Simulation summary

| Formula | Symmetry | System | Functional | Result |
|---|---|---|---|---|
| RhCu | P3m1, #156 | at a pressure of 2 GPa | GGA-PBEsol | lattice parameter a 2.626 Å; c 8.405 Å; D_calc 11.02 g/cm3; mean distance to the closest neighbouring atom 2.555 Å; average distance from the Rh site to its 12 nearest neighbors 2.627 Å |
| SnGe12Si | R3m, #160 | - | GGA-PBEsol | average volume per atom 23 Å3/atom |
| V2AlB2 | Cmmm | - | GGA-PBEsol | total magnetic moment per atom 0.2 Bohr magnetons per atom |
| IrSbTe | Pmn21 | on the lattice of IrAsTe | MACE-MPA-0 (machine-learned potential) | modulus of rigidity (Hill average) 75.52 GPa; Young's modulus (Voigt–Reuss–Hill average) 202.4 GPa; Poisson's ratio (Voigt–Reuss–Hill average) 0.340; longitudinal sound velocity vl (polycrystalline) 5.186 km/s; transverse acoustic velocity vT in polycrystalline form 2.551 km/s; elastic Debye temperature θD 308.8 K |
| stannite-type MgCu2SnS4 | - | - | PET-OMAD-S (machine-learned potential) | formation enthalpy -0.6 eV atom⁻¹ |
| ZnSbAs | P3m1, #156 | (0001)-plane biaxial strain: -4.5% | LDA | computed VBM–CBM gap 0.0 eV |
| W2S2TeSe | Imm2, #44 | - | PET-MAD-S 1.6 (machine-learned potential) | modulus of rigidity (Hill average) 23.02 GPa; Young's modulus (Voigt–Reuss–Hill average) 61.74 GPa; Poisson's ratio (Voigt–Reuss–Hill average) 0.341; longitudinal sound velocity vl (polycrystalline) 3.365 km/s; transverse acoustic velocity vT in polycrystalline form 1.652 km/s; elastic Debye temperature θD 200.3 K |
| Mg2Cu5O7 | Imm2 | - | GGA-PBEsol | formation enthalpy -1.1 eV atom⁻¹ |